Within DFT (PBE), LuRh2B2 in No. 70 is found to have a V/N of 14.1 Å³ per atom.

Within r2SCAN meta-GGA, HBO2 in Pna21 is found to have a ρ of 2.69 g/cm3 and a cohesive energy per atom of 5.45 eV per atom. Measurements on HBO2 (cubic, P-43n) find a density of 2.486 g/cm³ (298 K).

Within r2SCAN meta-GGA, ScZrGe2 in No. 59 is found to have a V/N of 18.9 Å³ per atom.

Within HSE06 hybrid DFT, K2Na2Zn3F10 in No. 139 is found to have a calculated minimum direct energy gap of 7.35 eV.